The band of the Ge-H stretch of GeH bonded to Ge and two Si (one mode per cell) at the reacting site after the step SiH2Cl2(g) → SiHCl2* + H* (at two bonded surface atoms (bare Ge and bare Ge)) on otherwise H-covered Si(110) (1.3 nm² cell) was studied in GGA-PBEsol (remark: the product may have lower forms), where its average length of the stretching bonds equals 1.546 Å.
The band of the O-H stretch of OH bonded to two Al (the higher in wavenumber of 2 such; one mode per cell) at the reacting site before the step O-H* + SiH3(NSi2H6) → O-SiH3* + disilazane on hydroxylated alpha-Al2O3 (0001) carrying 15.3 × 10¹⁴ bridging OH/cm² (1.4 nm² cell) was studied in GGA-PBEsol, where its average length of the stretching bonds equals 0.968 Å.
Within r²SCAN+rVV10, the band of the Si-C stretch of CH3 bonded to Si (mixed with the motion of the slab's own bonds; 4 modes per cell) on amorphous SiO2 with 4.1 Si-CH3 per nm² (1.5 nm² cell) (remark: one small patch, and a learned potential made the glass) is found to have an average length of the stretching bonds of 1.841 Å and a Cartesian force constant of the bonded pair projected onto the bond axis of 16.5 eV/Å².
Within r²SCAN+rVV10, the band of the C-C stretch of CH bonded to two C and Hf (the higher in wavenumber of 2 such; 2 modes per cell) at the reacting site after the step N-H* + HfCp(NMe2)3 → N-Hf(C5H5)(NMe2)2* + HNMe2 on β-Si3N4(0001) with 6.0 NH2/nm² and 6.0 NH/nm² (1.5 nm² cell) (remark: the product may have lower forms) is found to have an average length of the stretching bonds of 1.415 Å, a Cartesian force constant of the bonded pair projected onto the bond axis of 29.2 eV/Å² and a relative contribution of the named vibration to the band of 73 %.
The band of the symmetric N-C stretch of CH3 bonded to N (mixed with the rock of CH3 bonded to N; one mode per cell) at the reacting site after the step SiMe3(NMe2) → SiMe3* + NMe2* on clean monoclinic HfO2(-111) surface (1.3 nm² cell) was studied in rev-vdW-DF2 (remark: the product may have lower forms), where its average length of the stretching bonds equals 1.482 Å.
The band of the antisymmetric C-H stretch of CH3 bonded to Si (6 modes per cell) at the reacting site after the step Ge-H* + SiMe3(NMe2) → Ge-SiMe3* + HNMe2 on Ge(100)-(2×1), with one H on each dimer atom (1.3 nm² cell) was studied in r²SCAN+rVV10 (remark: the product may have lower forms), where its average length of the stretching bonds equals 1.094 Å and its Cartesian force constant of the bonded pair projected onto the bond axis equals 30.0 eV/Å².
Within GGA-PBEsol, the band of the antisymmetric Al-N stretch of NH bonded to three Al (mixed with the skeletal bend at NH bonded to three Al; one mode per cell) at the reacting site after the step N-H* + HfCl4 → N-HfCl3* + HCl on AlN(10-10) surface with each top-layer Al capped by one NH2 and each top-layer N by one H (0.9 nm² cell) (remark: the product may have lower forms) is found to have an average length of the stretching bonds of 1.880 Å.
The band of the Si-H stretch of SiH bonded to three C (3 modes per cell) at the reacting site after the step Si-H* + SiMe3(NMe2) → Si-SiMe3* + HNMe2 on H-terminated 4H-SiC(0001) (one H per surface Si atom) (1.0 nm² cell) was studied in r²SCAN+rVV10 (remark: the product may have lower forms), where its average length of the stretching bonds equals 1.475 Å and its Cartesian force constant of the bonded pair projected onto the bond axis equals 17.0 eV/Å².